According to r²SCAN, orthorhombic Ca3Pt4Si4 (space group Immm) has a plasma frequency ω_p of 4.48 eV, an RMS Fermi velocity of 5.63 ×10⁵ m/s, a λ × ρ_0 of 14.8 ×10⁻¹⁶ Ω m², a lowest free-carrier plasma energy of 3.26 eV, a Drude plasma energy (maximum over directions) of 5.62 eV and a product of resistivity and electron mean free path along the most favourable axis of 9.87 ×10⁻¹⁶ Ω m².

At the r²SCAN level, Co2MnSi (space group P4/mmm) shows a cobalt site moment of 1.09 μ_B, a manganese site moment of 3.09 μ_B and a silicon site moment of -0.08 μ_B. In experiments on Co2MnSi (Heusler, Fm-3m), the ordered moment is 0.75 μB (for Co) and the ordered moment is 3.57 μB (for Mn).

According to HSE, cubic YVF6 (space group Fm-3m) has a calculated energy band gap of 3.53 eV.

According to r²SCAN, Sc2IrGa3 (space group P63/mmc) has a wavelength of the dip in reflectivity of 420 nm and a reflectance at the local minimum of the reflection spectrum of 44 %.

According to r²SCAN+rVV10, triclinic In2SiSeS2 (space group P-1) has an avg. Bader charge (In) of 0.65 e, an avg. Bader charge (Si) of 2.55 e, an avg. Bader charge (Se) of -1.15 e and an avg. Bader charge (S) of -1.35 e.

According to r²SCAN, orthorhombic Ca4InGeN2 (space group Amm2) has a 3d-projected local density of states at the Fermi level per eV per calcium atom of 0.086, a 5s-projected local density of states at the Fermi level per eV per indium atom of 0.065, a 5p-projected local density of states at the Fermi level per eV per indium atom of 0.34, a 4s-projected local density of states at the Fermi level per eV per germanium atom of 0.028, a 4p-projected local density of states at the Fermi level per eV per germanium atom of 0.60 and a 2p-projected local density of states at the Fermi level per eV per nitrogen atom of 0.13.

At the r²SCAN+rVV10 level, monoclinic CsPuCl14 (space group C2) shows a mean Cs Bader volume of 36.2 Å^3, a mean Pu Bader volume of 16.5 Å^3 and a mean Cl Bader volume of 29.9 Å^3.

According to r²SCAN, Y3ScRu8 (space group R3m) has an yttrium 4d occupation number per atom of 2.1, a centre of gravity of the occupied Y 4d states with respect to the Fermi energy of -2.24 eV, a scandium 3d occupation number per atom of 1.7, a centre of gravity of the occupied Sc 3d states with respect to the Fermi energy of -1.94 eV, a ruthenium 4d occupation number per atom of 7.3 and a centre of gravity of the occupied Ru 4d states with respect to the Fermi energy of -2.49 eV.